First-principles data

r2SCAN with spin–orbit coupling predicts that electron transport in pyrochlore Cd$_2$Ta$_2$O$_7$ has a max. power factor/τ (T = 300 K) of 2.4 ×10¹⁰ W/(m K² s), a max. power factor/τ (T = 600 K) of 6.6 ×10¹⁰ W/(m K² s) and a max. power factor/τ (T = 900 K) of 12 ×10¹⁰ W/(m K² s).